A copper atom occupying a zinc lattice site in ZnSe was studied in r2SCAN, where its nearest-neighbour Cu–Se distance, charge state 0 equals 2.43 angstrom and its displacement of Cu from the lattice site in charge state 0 equals 0.01 angstrom.
Within HSE06, interstitial copper in wurtzite CdSe is found to have a nearest-neighbour Cu–Se distance, charge state +1 of 2.43 angstrom.
Interstitial copper in 2H-MoSe2 was studied in DD-RSH-CAM, where its nearest-neighbour Cu–Se distance, charge state +1 equals 2.29 angstrom and its nearest-neighbour Cu–Se distance, charge state 0 equals 2.28 angstrom.
A copper atom occupying an arsenic lattice site in As2Se3 (#12) (4i lattice site, nearest-neighbour shell of 6 Se atoms, mean separation 2.68 Å) was studied in r2SCAN+rVV10 (remark: this charge state isn't settled), where its nearest-neighbour Cu–Se distance, charge state 0 equals 2.36 angstrom and its displacement of Cu from the lattice site in charge state 0 equals 0.14 angstrom.